Calculated properties

1. gaseous TiMeCl3, name: trichloro(methyl)titanium: ωB97X-D3(BJ) E_ZPE 1.075 eV, lowest vibrational frequency in the harmonic approximation 111 cm^-1, highest harmonic vibrational frequency 3159 cm^-1
2. gaseous Pt(CO)2(NH3)⁻, doublet, in loosely held pieces, anion of: amminedicarbonylplatinum: ωB97X-D3(BJ) E_ZPE 1.382 eV
3. gaseous SiMeEt, name: ethyl(methyl)silicon: ωB97X-D3(BJ) E_ZPE 2.740 eV
4. gaseous B(OH2)⁺, singlet, cation of: aquaboron: ωB97X-D3(BJ) E_ZPE 0.650 eV
5. gaseous Ru(CO)4(thf)⁻, doublet, in loosely held pieces, anion of: tetracarbonyl(tetrahydrofuran)ruthenium: ωB97X-D3(BJ) E_ZPE 4.096 eV
6. gaseous VO2⁻, triplet, anion of: vanadium dioxide: ωB97X-D3(BJ) E_ZPE 0.137 eV
7. gaseous RhI2⁺, triplet, rearranged, cation of: rhodium diiodide: ωB97X-D3(BJ) E_ZPE 0.031 eV
8. gaseous GaH2I⁺, doublet, cation of: dihydridoiodogallium: ωB97X-D3(BJ) E_ZPE 0.378 eV
9. gaseous ZrCl3(StBu)⁺, doublet, cation of: (tert-butanethiolato)trichlorozirconium: ωB97X-D3(BJ) E_ZPE 3.473 eV
10. gaseous RhCp(NMe3), name: (cyclopentadienyl)(trimethylamine)rhodium: ωB97X-D3(BJ) E_ZPE 5.638 eV
11. gaseous Mg(NMe2)2⁺, doublet, cation of: bis(dimethylamido)magnesium: ωB97X-D3(BJ) E_ZPE 4.409 eV
12. gaseous BH2Me, name: methylborane: ωB97X-D3(BJ) E_ZPE 1.524 eV, lowest vibrational frequency in the harmonic approximation 173 cm^-1, highest harmonic vibrational frequency 3153 cm^-1
13. gaseous Sn(OH)(dmamp)⁺, doublet, cation of: (1-dimethylamino-2-methyl-2-propoxo)(hydroxo)tin: ωB97X-D3(BJ) E_ZPE 5.865 eV
14. gaseous Ta(NtBu)F⁺, doublet, cation of: (tert-butylimido)fluorotantalum: ωB97X-D3(BJ) E_ZPE 3.525 eV
15. gaseous SbH2(NMe2)⁺, doublet, cation of: (dimethylamido)dihydridoantimony: ωB97X-D3(BJ) E_ZPE 2.589 eV
16. gaseous SbH2(OEt)⁺, doublet, cation of: ethoxodihydridoantimony: ωB97X-D3(BJ) E_ZPE 2.293 eV